DFT results

According to HSE03, GeSc2Se2Te2(100) (Imm2) (5.7 Å thick) has a theoretical band gap of 1.13 eV.
According to optB88-vdW, InScYN3(010) (Imm2) (9.4 Å thick) (remark: doubtful: it includes the strain energy of another functional's geometry) has a surface energy of 1.14 J/m2.
According to PBEsol, ordered SrCaSi0.5Ge0.5 (Pmn21) has a volume of 29.6 Å³/atom.
According to PBEsol, fcc aluminium(111) (20.9 Å thick) has a surface energy of 0.94 J/m2. When Al (Fm-3m) is measured, the mean surface energy is 1.14 J/m² (in ultra high vacuum or helium).
According to PBEsol, V_Cl^0 in B1 lithium chloride (supercell of 54 atoms, under lithium-rich conditions) (remark: doubtful: it includes the strain energy of another functional's geometry) has a formation energy of 0.88 eV.
According to PBEsol, ordered SrHf0.25Zr0.25Ti0.5O3 (Pmm2) (remark: doubtful) has a hole mass (harmonic mean over directions) of 1.407 m_e.
At the BLYP level, CuAu2Pt3(100) (C2/m) (17.3 Å thick) (remark: doubtful: it includes the strain energy of another functional's geometry) shows a surface energy of 1.04 J/m2.
At the PBEsol level, a (001)-oriented surface of bismuth antimonide (BiSb) (P2/c) (6.4 Å thick) shows a mean distance to the nearest neighbour of 2.907 Å, a distance between the film's outermost nuclei of 2.968 Å and a shortest distance between two atoms of 2.833 Å.
According to r2SCAN, NiPdSi4(11-20) (R-3m) (3.9 Å thick) has a density of states within about 0.2 eV of the Fermi level of 0.321 states/eV per atom.
At the PBEsol level, a film, in (110) orientation, of FeTi (about 12 Å thick, with zinc in place of the outermost iron) shows a work function of 4.77 eV.
According to PBEsol, Zr2Hf2CN3 (R3m) has a lattice constant a of 3.223 Å, a lattice constant c of 31.57 Å, a density of 10.41 g/cm³, a mean distance to the nearest neighbour of 2.260 Å and a shortest distance between two atoms of 2.237 Å.
At the PBEsol level, YCe2O3 (P-3m1) (remark: doubtful) shows a density of states within about 0.4 eV of the Fermi level of 1.283 states/eV per atom.
At the PBEsol level, W3V2(110) (C2/m) (8.2 Å thick) shows a theoretical band gap of 0.00 eV.
At the AM05 level, As substituting for Ge (site 2 of 6) in PbSi5Ge6 (P3m1) (1 in 18) (remark: doubtful: it includes the strain energy of another functional's geometry) shows a substitution energy of 0.49 eV.
At the PET-MAD-S 1.6 (machine-learned potential) level, caesium chloride (CsCl) (Pm-3m) shows a bulk modulus of 26 GPa. As measured, it has a bulk modulus of 18.2 GPa (isothermal, zero pressure).
According to LDA, a (100)-oriented surface of titanium(IV) oxide(B) (17.3 Å thick) has a surface energy of 1.00 J/m2. Experimentally, TiO2 (rutile, P42/mnm) has a mean surface energy of 2.2 J/m² (calorimetry).
At the MACE-MPA-0 (machine-learned potential) level, ZnPbO2 (P3121) shows a formation energy of -1.26 eV/atom.
At the PBEsol level, B2NP(11-20) (R3m) (7.2 Å thick) shows an electron affinity of 4.93 eV.
According to PW91, B2 ruthenium monoaluminide (Pm-3m) has a density of states within about 0.4 eV of the Fermi level of 0.759 states/eV per atom.
According to PBE, AlBNP (P3m1) has a lattice constant a of 3.175 Å, a lattice constant c of 5.333 Å, a density of 2.953 g/cm³, a mean distance to the nearest neighbour of 1.777 Å and a shortest distance between two atoms of 1.604 Å.
At the revPBE level, zinc-blende Si0.5Ge0.5 shows a volume of 22.9 Å³/atom.
At the PET-MAD-S 1.6 (machine-learned potential) level, a neutral In vacancy in InTe (Fm-3m) (32-atom cell, In-rich) shows a formation energy of 0.36 eV.
At the optB88-vdW level, the (010) surface of ZrTiSi4 (P21/m) (5.4 Å film) shows a work function of 4.26 eV.
According to PBE, the (010) surface of AgSe (C2/c) (8.2 Å film) (remark: doubtful: it includes the strain energy of another functional's geometry) has a surface energy of 0.52 J/m2.
According to PBE+D3, ordered AlAs0.5Sb0.5(11-20) (P3m1) (4.2 Å thick) has an ionization energy of 5.50 eV.
According to PBEsol, Ta_Sc in CuScSi (P31m) (site fraction 1/9) has a lattice constant a of 6.293 Å, a lattice constant c of 3.892 Å, a mean distance from the doped site to its 15 nearest neighbours of 2.936 Å and a change in volume per atom of -1.376 %.
According to BLYP, CdSr2BaGe4Si (Cm) has a theoretical band gap of 0.00 eV.
According to revTPSS, Sn2ZnO5(001) (Cmcm) (15.4 Å thick) (remark: doubtful: it includes the strain energy of another functional's geometry) has a surface energy of 1.70 J/m2.
At the LDA level, zinc-blende aluminium nitride(110) (18.5 Å thick) shows a surface energy of 2.61 J/m2.
At the PBE level, the (100) surface of HfSi2 (Fddd) (5.1 Å film) shows a surface energy of 1.79 J/m2.
At the HSE06 level, a sheet of SnPb3O4 (remark: doubtful) shows an ionization energy of 5.55 eV.
According to LDA, B2 nickel monoaluminide(110) (Pm-3m) (18.2 Å thick) has a density of states within about 0.2 eV of the Fermi level of 0.452 states/eV per atom.